ordered Hf0.75Ti0.25Se2 in C2/m
functional: r2SCAN
avg. NN distance at the Se site (3 neighbors): 2.633 Å

Hf2 Se6 Ti1 in C2/m
functional: r2SCAN+rVV10
avg. NN distance at the Se site (3 neighbors): 2.631 Å